Computed values

Si36N22C28H54 model of a-SiCN:H at 39 at% H, reaction Si-N + HF → Si-F + H-N of one molecule with one Si-N bond, at one 1.77 Å bond picked for a low transition state, with the attacked Si bonded to 1 H and 3 N, and the leaving N to 1 H and 2 Si at angles of 114° and 126° to the bond / PBE0-D3(BJ) on r²SCAN+rVV10 geometries (remark: the glass is a bond-switching model; the highest of 2 saddles) / computed band gap Eg at Γ for the transition structure 5.66 eV
SiBCN glass (H atomic fraction 8%, model stoichiometry Si28B24N54C8H10), reaction Si-N + H2 → Si-H + H-N of one molecule with one Si-N bond, one scissile bond of 1.97 Å picked for a low-energy TS, attacked Si centre bearing 4 N, departing N bearing 1 B and 3 Si at 82°, 106° and 126° to the scissile bond / r²SCAN+rVV10 (remark: the glass is a bond-switching model; this glass's gap and easiest reactions may be those of defects) / computed Eg (Γ point, unreacted cell without the molecule) 2.67 eV / computed Γ–Γ gap of the periodic cell at the reactant-complex geometry 2.66 eV / computed band gap Eg at Γ for the transition structure 2.57 eV / computed cell bandgap at the Γ point after the reaction 2.53 eV